Simulation summary

| Compound | Symmetry | System | Theory | Atomic volume [A^3/atom] |
|---|---|---|---|---|
| cubic CePt₄In | F4̄3m, cubic | under biaxial strain of -2% in the (001) plane | PBEsol | 17.8 |
| tetragonal Fe₆Mn₃PdNi₂ | P4/mmm, tetragonal | - | SevenNet-0 (machine-learned potential) | 11.3 |